GGA-PBEsol predicts that Zr₅Ru₄In (P4/mmm, #123) has an isotropic shear modulus μ (Hill approximation) of 67.92 GPa, a Young's modulus (Voigt–Reuss–Hill average) of 178.6 GPa, an elastic modulus C11 of 303.8 GPa, an elastic modulus C12 of 81.79 GPa, an elastic modulus C13 of 127.0 GPa and an elastic modulus C33 of 188.0 GPa.
mBJ predicts that TiSiC2 (P63mc) (+1.5% uniaxial strain along [11-20], other dimensions held) has a computed Eg (direct) of 1.776 eV.